DFT results

According to DFT-HSE06, a near-interface hydrogen interstitial in SiO2/4H-SiC(1-100) (1.8 Å into the 4H-SiC from interface 2, bonded to 1 Si at charge +1, bonded to 1 Si at charge -1) (remark: one site in one model; involves a charge that breaks a bond of the interface's own; the defect moves or rebonds away from this site; this method missed its lab check) has a Fermi contact term of the C-13 hyperfine interaction on the highest-spin-density atom, charge state 0 of 69.3 MHz.